{"formula": "Zr4AuZnC2", "sg": "P-6m2", "xc": "DFT-r2SCAN", "unscreened Drude ħω_p [eV]": 3.23, "lowest unscreened intraband plasma energy over electric-field directions [eV]": 2.02, "lowest plasmon energy [eV]": 14.63, "αs (opaque sample) [%]": 46, "light transmittance τv of a 10 nm layer [%]": 43, "hyperbolic bandwidth [eV]": 0.00}
{"formula": "PdSiTe4", "sg": "Cmc21", "xc": "r²SCAN+rVV10", "unscreened Drude ħω_p [eV]": 1.49, "lowest unscreened intraband plasma energy over electric-field directions [eV]": 1.19, "lowest plasmon energy [eV]": 16.80, "αs (opaque sample) [%]": 45, "light transmittance τv of a 10 nm layer [%]": 21, "hyperbolic bandwidth [eV]": 0.00}